First-principles data

Calculations on RuO(CH2CHCHCH2)* → Ru(CH2CHCHCH2)* + O* on Ru(10-15) with optB88-vdW//rev-vdW-DF2 (remark: the same calculation in rev-vdW-DF2 missed its lab check; a bond is so stretched that an adsorbate may be little more than its pieces) yield an activation barrier relative to the adsorbed reactant of 0.26 eV.
With r2SCAN+rVV10//rev-vdW-DF2, we obtain for MoO2F* → MoO2* + F* on Mo(321) (remark: the same calculation in rev-vdW-DF2 missed its lab check) an activation barrier relative to the adsorbed reactant of 0.20 eV.